DFT results

zinc-blende silicon carbide, uniaxial [001] strain of -0.5% / HSE06@PBE / computed band gap 2.20 eV [lab value: unstrained SiC (3C, F-43m): band gap = 2.2 eV (bulk)]